Crystal & System & Method & Remark & Result \\
\hline
clean TiN(100) surface & surface Ti atom (bonded to 5 N and H, and to B of the adsorbate; 0.1 Å below the adsorbate-free surface's top heavy atom) beside the adsorbed product of the step BH3 → BH2* + H*, coverage 0.86 per nm² & PBEsol ΔSCF on r2SCAN+rVV10 geometries & its lab check passed, but had no case like this; its calibration, in a metal, may not carry over; the product may have lower forms & Ti 2p3/2 binding energy (referenced to the Fermi level, calibrated to one measured line) 454.86 eV \\
hydroxylated (001) surface of anatase TiO$_2$ with 4.7 terminal OH groups per nm² & surface Ti atom (bonded to 4 O, and to O of the adsorbate; 1.5 Å below the adsorbate-free surface's top heavy atom) beside reacted MeCHO (turned into C2H5O2 (with OH from the slab, on Ti)), coverage 0.78 per nm² & r2SCAN ΔSCF on r2SCAN+rVV10 geometries & the real surface's full reconstruction is left out; its calibration, in a metal, may not carry over; other products may be lower; less sure for a transition metal in a compound & Ti 2p3/2 BE (vs. E$_{vac}$ of the adsorbate-free surface, one-point calibration to experiment) 463.10 eV \\